Q: What does PBEsol give for a coherent periodic TiO₂/SiO₂ multilayer in the anatase structure with (001)-oriented layers (2 and 2 cation planes in turn, stress-free, space group P21/m, the ideal anatase cell's axes a ≤ b, single domain at 0 K and fixed strain) (remark: the same calculation in r2SCAN+rVV10 missed its lab check)?
A: The mean static dielectric constant ε0 is 14.5, the static k value (out of plane) is 10.8, the static εr (E ∥ a) is 17.2, the εb(0) is 15.4 and the static εr along c is 10.9.